Calculations on Ni at the Σ13 (510) symmetric tilt grain boundary about [001] in fcc Cu (areal solute density 1/0.98 nm⁻²) with r²SCAN (remark: only its sign was checked against measurements) yield a change in ideal work of separation per segregant atom, Rice-Wang thermodynamic model, segregant at its most favourable site on either fracture surface (negative if embrittling) of -0.01 eV and a ΔW<sub>sep</sub> (solute at its lowest-energy fracture-surface site) of 0.00 J m⁻².
With r²SCAN, we obtain for Sc at the Σ5 (210)[001] symmetric tilt grain boundary in bcc Mo (one solute atom per 0.89 nm²) (remark: only its sign was checked against measurements) a change in ideal work of separation per segregant atom, Rice-Wang thermodynamic model, segregant at its most favourable site on either fracture surface (negative if embrittling) of -1.10 eV and a ΔW<sub>sep</sub> (solute at its lowest-energy fracture-surface site) of -0.20 J m⁻².